Simulation summary

compound & case & method & remark & Sn-O Wiberg bond order (bond to the leaving group) & intrinsic atomic orbital charge on the central Sn [e] & intrinsic atomic orbital charge on the leaving O [e] \\
\hline
second transition state in the aqueous cleavage of the Sn-O bond of Sn(OH)3-OZn(OH)(H2O)2 (a cluster model of an oxide of In, Ga, Zn or Sn, such as IGZO or ITO) by HF & 3 further explicit waters, etchant at 1 mol/L, a path on which the metal first binds the new group; at this point: Sn-O breaks & ωB97M-V/SMD//B3LYP-D4 & - & 0.08 & 1.98 & -1.10 \\
first saddle point along the Sn–O bond-breaking path for Sn(OH)F$_2$-OSn(OH)$_3$ (SnO$_2$ cluster model) + F⁻ in water & 3 further explicit waters, etchant at 1 mol/L, a path on which the metal first binds the new group; at this point: Sn-F forms and H transfer & ωB97M-V/SMD//B3LYP-D4 & the vibrations don't confirm a saddle & 0.44 & 2.07 & -0.86 \\